Calculated properties

At the HSE06 on r2SCAN geometries level, an O atom (bonded to 1 Ga and 2 Zn; 2.66 Å from the defect) at interstitial H (charge -1; as H on metal; nearest metals Zn at 1.6 Å, Zn at 1.7 Å, In at 3.2 Å, In at 3.4 Å and Zn at 3.4 Å) in low-density non-crystalline InGaZnO4 (mass density 5.53 g/cm³) (remark: such values missed their lab check; a learned potential made the glass; usually not the lowest form at this charge) shows a quadrupole coupling C_Q of ¹⁷O of 6.34 MHz.